Simulation summary

optB88-vdW//rev-vdW-DF2 gives atomic I adsorbed on Co/Si-terminated CoSi(100) precovered with 20.5 Co per nm² (1.17 nm² cell) (remark: the same calculation in rev-vdW-DF2 missed its lab check on clean surfaces) an E_ads (negative if bound) of -3.24 eV and a change in adsorbate binding energy from the clean surface (positive = weakened, negative = strengthened) of -0.56 eV.

CCSD(T)//ωB97X-D3(BJ) gives the gas-phase dissociative ionization e⁻ + SiF(OMe)3 → Si(OMe)3 + F⁺ + 2 e⁻ (remark: not checked against measurements) a 0 K thermochemical threshold energy of 24.44 eV.

r2SCAN+rVV10 predicts that HCl/4H-SiC(11-20) at 14.9 HCl nm⁻², from the clean surface (periodic surface cell, 1.07 nm² in area) (remark: a rebuilt layer, which a real surface needn't reach; this method missed its lab check on level shifts) has a valence band maximum of the slab's upper half relative to vacuum of -7.27 eV and a LUMO energy of the top half of the slab with respect to the vacuum level of -3.84 eV.

r2SCAN+rVV10 gives polar orthorhombic (Pca21) Hf0.5Zr0.5O2 with Ba on 6.25% of the cation sites and W on 6.25% of the cation sites (stress-free, one quasi-random Hf14Zr14Ba2W2O64 cell, uniform polarization reversal with oxygen crossing the cation planes, through Pbcm) (remark: not checked against measurements) a polarisation switching barrier of 116.8 meV per formula unit, an energy of the polarization-reversed state with respect to the starting state, for a fixed dopant arrangement of 0.1 meV per formula unit and a half of the polarisation reversal 2P_s along the c-axis of 79.1 μC/cm2.

r2SCAN+rVV10 predicts that the reaction Si-O + H2 → Si-H + H-O of one molecule with one Si-O bond in a-Al2SiO5 (at one 1.61 Å bond picked for a low product, with the attacked Si bonded to 4 O, and the leaving O to 1 Si and 1 Al at an angle of 113° to the bond, with the molecule beside it, before it reacts) (remark: a learned potential made the glass; other bonds change too) has a Bader effective charge of the Si being attacked of 3.22 e, a Bader charge on the leaving O atom of -1.62 e, a Bader charge q of the attacking H from the incoming molecule of -0.05 e and an atoms-in-molecules (AIM) net charge of the transferred hydrogen of 0.05 e.

DD-r2SCAN predicts that a Mo interstitial (Mo_i) in zinc-blende GaAs [F-43m] (net spin moment: 2 μB for charge +2, 1 μB for charge +1) has a mass-weighted structural difference ΔQ = (Σ m_i ΔR_i²)^½ between charge states +2 and +1 of 2.57 amu^½ Å and a ΔR_max between charge states +2 and +1 of 0.12 angstrom.

DFT (r2SCAN) gives an In atom (bonded to 5 O; 3.80 Å from the defect) at interstitial H (charge -1; as H on metal; nearest metals Zn at 1.7 Å, In at 1.9 Å, Zn at 2.2 Å, In at 2.5 Å and Zn at 2.9 Å) in amorphous In-Zn oxide (In:Zn = 1:3) (remark: not checked against measurements; a learned potential made the glass; usually not the lowest form at this charge; without the cell's charged background, about 0.2 eV higher per unit of positive charge; with the core hole its sign may differ) an initial-state In 1s core-level shift (CLS) from the mean In binding energy in the defect-free film of -0.03 eV and a defect-induced initial-state shift in the In 1s binding energy of the same atom of -0.13 eV.

optB86b-vdW on r2SCAN geometries predicts that an Al-on-Si substitution (Al_Si) in ZrSi2 [Cmcm] (lowest-energy inequivalent site, rich limits bounded by the elemental phases or spontaneous vacancy formation, competing compounds not considered) (remark: not checked against measurements) has a heat of solution of bulk aluminum at the Zr-rich limit of -1.06 eV and a heat of solution of bulk aluminum at the Si-rich limit of -0.06 eV.

PBEsol ΔSCF on r2SCAN+rVV10 geometries gives a C atom (in a molecule with no bond to the surface; bonded to H and 2 C; one of 5 alike) of intact adsorbed PhSH on hydroxylated α-Al2O3 (0001) facet with bridge-bonded OH at a surface concentration of 15.3/nm² (surface coverage 0.73 nm⁻²) (remark: its lab check passed, but had no case like this) a C 1s core-level binding energy (CLBE, from the surface's pre-adsorption vacuum level, aligned to one measured peak) of 289.43 eV.

PBEsol on rescaled r2SCAN geometries predicts that He trapped at a vacancy of Al in Ti2AlC [P63/mmc] (remark: not checked against measurements) has a log10 of the vacancy-to-host-atom ratio at which half of the helium is trapped at 100 °C of -25.3, a log10 of the vacancy-to-host-atom ratio at which half of the helium is trapped at 400 °C of -14.4 and a log10 of the vacancy-to-host-atom ratio at which half of the helium is trapped at 800 °C of -9.3.

hybrid DFT (HSE06) predicts that the Zn-Fe pair (Zn_Ga–Fe_Ga) in β-Ga2O3 [C2/m] (charge -1, spin 5/2, on the Ga site with 4 O at a mean 1.84 Å and the Ga site with 6 O at a mean 2.00 Å, about C1 symmetry, nucleus: O with 2 Ga at 1.84 to 1.94 Å and 1 Fe at 1.97 Å, 1.97 Å from the atom with the most spin) has a ¹⁷O hyperfine coupling (A_xx + A_yy + A_zz)/3 of -12.9 MHz, an anisotropic ¹⁷O hyperfine coupling constant b (A∥ = a + 2b) of -2.51 MHz, a quadrupolar coupling constant χ of oxygen-17 of 4.35 MHz, an asymmetry parameter of the electric-field-gradient (EFG) tensor of 0.68, an atomic spin population (Voronoi partitioning) of 0.129 electrons and a N_s↑ − N_s↓ in the atom's PAW sphere of 0.008 electrons.

HSE06 ΔSCF on r2SCAN geometries gives the nearest metal to an H on metal at an O vacancy holding one H (charge -1; with two electrons trapped on metals) in amorphous 1:3:6 indium-gallium-zinc oxide (remark: not checked against measurements; a learned potential made the glass; without the cell's charged background, about 0.2 eV higher per unit of positive charge; some sites may ionize in a larger cell; some sites include a lasting rearrangement of the glass; most sites are probably less stable than at charge +1) a Zn 2p XPS binding-energy shift from the element's average in the defect-free film (mean over 16 Zn-occupied sites) of 0.07 eV, a lower end of the range of Zn 2p binding-energy shifts ΔE_b at 16 Zn sites (zero at the Zn mean of the film without defects) of -0.36 eV and a Zn 2p BE shift vs. the defect-free film's Zn mean (highest of 16 sites occupied by Zn) of 0.45 eV.

ωB97M-V//ωB97X-D3(BJ) predicts that gas-phase ligand exchange between SiF4 and AlI3 to form SiF3I and AlFI2 (remark: not checked against measurements) has a reaction enthalpy ΔH_r (298 K) of 44.5 kJ mol⁻¹, a free enthalpy of reaction Δ_rG at 100 °C and 1 bar of 34.1 kJ mol⁻¹, a free enthalpy of reaction Δ_rG at 200 °C and 1 bar of 30.8 kJ mol⁻¹, a free enthalpy of reaction Δ_rG at 300 °C and 1 bar of 27.4 kJ mol⁻¹ and a free enthalpy of reaction Δ_rG at 400 °C and 1 bar of 24.0 kJ mol⁻¹.

DFT (r2SCAN) predicts that Sb in the Ge dangling-bond site backed by two Ge and one O, near the interface between GeO2 and Ge(001) (Ge side of interface 1, d = 0.8 Å) (remark: one site in one model; one charge is only metastable; the same calculation in HSE06 missed its lab check) has an E(+1/0) − E_V, with E_V of Ge of -1.36 eV.

harmonic transition-state theory on optB88-vdW//rev-vdW-DF2 gives the reaction Ir(Me-amd)(CO)2* → Ir(CO)2* + Me-amd* on Ir(111) precovered with 7.4 O per nm² (1.61 nm² cell, Me-amd: N,N'-dimethylacetamidinate) (remark: the same calculation in rev-vdW-DF2 missed its lab check on clean surfaces' barriers; DFT didn't follow the whole path; may be too fast, as any rise to the separated fragments isn't counted) a decadic logarithm of the forward rate coefficient in s⁻¹ at 200 °C of 4.1, a decadic logarithm of the forward rate coefficient in s⁻¹ at 300 °C of 5.8, a decadic logarithm of the forward rate coefficient in s⁻¹ at 400 °C of 7.1 and a log10 of the reactive sticking coefficient at 300 °C, neglecting site blocking by the layer of 0.0.

ωB97M-V/C-PCM//B3LYP-D4 predicts that the aqueous cleavage of the Si-H bond of SiF3-H by F⁻ with NH4⁺ (associative reaction path, 1 M etchant as a preformed complex, 3 added explicit waters) (remark: this method missed its lab check; no saddle was found, so a constrained structure stands in for it; in ωB97M-V/SMD it lies below a neighboring minimum, so is no barrier from that side) has a Gibbs free energy of the first transition state (Si-F bond formation) relative to the separated reactants at 25 °C of 32.3 kJ mol⁻¹.

binary-encounter-Bethe (BEB) theory on G0W0 levels//ωB97X-D3(BJ) gives gaseous TiH3 (name: titanium trihydride) (remark: not checked against measurements) a total electron ionization cross section at 70 eV of 5.64 Å², a total electron ionization cross section at 100 eV of 5.41 Å², a total electron ionization cross section at 200 eV of 4.25 Å², a total electron ionization cross section at 500 eV of 2.50 Å² and a total electron ionization cross section at 1000 eV of 1.52 Å².

RPBE//rev-vdW-DF2 gives C–O bond scission in cyclo[C(CH3)(O)CHCHCHCH]* giving (MeCp)* + O* on Pt(111) (remark: not checked against measurements) a reaction energy relative to isolated adsorbed species, without coadsorbate interactions of 0.03 eV.

r2SCAN on HSE06 geometries gives the Zr-Zr pair (Zr_Y–Zr_Y) in cubic Y2O3 (charge -1, spin 1/2, on the Y site with 6 O at a mean 2.28 Å and the Y site with 6 O at a mean 2.28 Å, about C1 symmetry, nucleus: O with 4 Y at 2.23 to 2.31 Å, 4.07 Å from the atom with the most spin) (remark: in a test radical the isotropic part was over 25% off the all-electron value) a ¹⁷O hyperfine coupling (A_xx + A_yy + A_zz)/3 of -10.0 MHz and an anisotropic ¹⁷O hyperfine coupling constant b (A∥ = a + 2b) of -2.46 MHz.

harmonic transition-state theory on r2SCAN+rVV10//rev-vdW-DF2 gives the surface reaction TaCl5_ad → TaCl4_ad + Cl_ad on Al-terminated Al3Ta(110) in the presence of 4.3 coadsorbed I per nm² (slab area 1.4 × 10⁻¹⁴ cm² per cell) (remark: the same calculation in rev-vdW-DF2 missed its lab check on clean surfaces' barriers) a decadic logarithm of the forward rate coefficient in s⁻¹ at 200 °C of 6.6, a decadic logarithm of the forward rate coefficient in s⁻¹ at 300 °C of 7.7 and a decadic logarithm of the forward rate coefficient in s⁻¹ at 400 °C of 8.4.

r2SCAN+rVV10//rev-vdW-DF2 predicts that the reaction CH3CH(CH3)OH* → CH3C(CH3)OH* + H* on Ru(0001) precovered with 1.9 (MeCp) per nm² (1.59 nm² cell) (remark: the same calculation in rev-vdW-DF2 missed its lab check on clean surfaces' barriers; the clean surface's cell may differ in width) has a difference in gas-referenced transition-state energy between the covered and clean surfaces (covered − clean) of 0.29 eV.

rev-vdW-DF2 predicts that MoO2 on the Si-terminated (110) surface of Mo3Si precovered with 8.9 O/nm² (slab area 1.35 × 10⁻¹⁴ cm² per cell) (remark: the surface itself rearranges; the layer rearranges into a lower form than its reference; the layer has a lower arrangement that the search missed) has a q_Bader(ads) of -1.45 e, a ΔΦ_ads of 0.03 eV and an upper end of the adsorbate's harmonic vibrational spectrum of 691 cm⁻¹.

TASK gives In on Al's site near the interface of amorphous Al2O3 on amorphous In3GaZn2O8 (4.5 Å into the amorphous Al2O3 from interface 2, at a site bonded to 5 O) (remark: one site in one model; shallow levels aren't counted) a q for E_VBM ≤ E_F ≤ E_CBM in a-In3GaZn2O8 of 0.00 e.

PBEsol ΔSCF on r2SCAN geometries gives the Al-Al pair (Al_La–Al_La) in hexagonal La2O3 (charge 0, atom: Al with 4 O at 1.77 to 1.86 Å and 1 Al at 2.65 Å, part of the defect) (remark: such values missed their lab check, which had only other elements) an Al 2p core-level binding energy shift relative to substitutional Al on the La site in charge state 0 of 0.33 eV.

DFT (r2SCAN) gives an extra Br atom in amorphous Ta2N (in one cell, at the highest saddle of the easiest endless path, with nearby atoms Ta 2.42, Ta 2.43, Ta 2.56, N 2.66, Ta 2.67, N 2.72, N 2.73, Ta 2.76, Ta 2.95 Å away, without zero-point energy) (remark: not checked against measurements; a most stable site has a host atom moved to another place, and a lower one may have been missed; an unconverged hop may be higher; for H in metallic glasses such barriers are mostly above the measured ones; a learned potential made the glass) a diffusion barrier of 4.58 eV.

r2SCAN+rVV10 predicts that the tetragonal polymorph of Hf0.5Zr0.5O2 (P42/nmc) with 6.25% of its cation sites taken by Mg and 12.5% by Ta (fully relaxed, single Hf13Zr13Ta4Mg2O64 SQS) (remark: not checked against measurements; the tetragonal cell is distorted, and is tetragonal only on average) has a tr(ε_∞)/3 of 4.92.

r2SCAN-D4//ωB97X-D3(BJ) predicts that the reactant complex of the gas-phase protolysis Cu(dmap)2 + HN(CH3)2 → Cu(N(CH3)2)(dmap) + Hdmap (doublet; Hdmap: 1-dimethylamino-2-propanol, dmap: 1-dimethylamino-2-propoxide) (remark: not checked against measurements) has a ΔH_298 with respect to the isolated reactants of -29.4 kJ mol⁻¹.

LC-ωPBE-D3(BJ)/SMD//B3LYP-D4 gives the aqueous reaction with reactants HOCl and SiH(GeH3)3 and products HCl and SiH(GeH3)2(OGeH3) (purely implicit solvation in pure water, undissociated molecules at 1 M) (remark: checked against only a few measurements) a reaction Gibbs energy Δ_rG at 25 °C of -321.0 kJ mol⁻¹.

PBEsol ΔSCF on r2SCAN+rVV10 geometries gives a surface Ti atom (bonded to 5 N, and to C of the adsorbate; level with the adsorbate-free surface's top heavy atom) beside the adsorbed product of the step CoCp(CO)2 → Co(C5H5)(CO)* + CO* on bare TiN(100) (coverage 0.86 per nm²) (remark: its lab check passed, but had no case like this; the product may have lower forms) a XPS chemical shift of Ti 2p3/2 from the substrate component of -0.06 eV.

r2SCAN+rVV10 predicts that an unsupported 6-cation-layer slab model of the rutile (P42/mnm) TiO2 (101) surface (2×1 supercell, on each face 1 × (3 O → 2 N) per 50 Å²) (remark: not checked against measurements) has an effective coordination number (ECoN) of cation layer 1, counted from the surface (average of the two surfaces) of 4.4, an effective coordination number (ECoN) of cation layer 2, counted from the surface (average of the two surfaces) of 5.2 and an effective coordination number (ECoN) of cation layer 3, counted from the surface (average of the two surfaces) of 5.7.

G0W0@ωB97X-D3(BJ)//ωB97X-D3(BJ) predicts that gaseous MoCl5(thf) (name: pentachloro(tetrahydrofuran)molybdenum) (remark: not checked against measurements) has a binding energy of the occupied level numbered 7 from the HOMO, degenerate sets counted once of 11.3 eV, a binding energy of the occupied level numbered 8 from the HOMO, degenerate sets counted once of 11.3 eV, a binding energy of the occupied level numbered 9 from the HOMO, degenerate sets counted once of 11.6 eV, a binding energy of the occupied level numbered 10 from the HOMO, degenerate sets counted once of 12.3 eV, a binding energy of the occupied level numbered 11 from the HOMO, degenerate sets counted once of 12.7 eV and a binding energy of the occupied level numbered 12 from the HOMO, degenerate sets counted once of 12.9 eV.

ωB97X-D3(BJ) predicts that the post-reaction complex of the ligand exchange GeCl3CH2CH3 + Zn(C2H5)2 → GeCl2(CH2CH3)2 + Zn(C2H5)Cl in the gas phase (multiplicity = 1) has a r_Zn–Cl (bond formed during the reaction) of 2.15 angstrom and a zinc-chlorine bond order from Mayer analysis for the bond that the reaction forms of 0.94.